Simulation summary

| Formula | Symmetry | System | Theory | Lattice thermal conductivity κL of an individual 100 nm crystallite along the a axis [W m-1 K-1] | b-axis κph within one 100 nm crystallite [W m-1 K-1] | Lattice thermal conductivity along the c axis within a single 100 nm grain [W m-1 K-1] |
|---|---|---|---|---|---|---|
| Sr3Ni2O6 | R-3c | at 600 K | r2SCAN+U | 2.0 | 2.0 | 2.5 |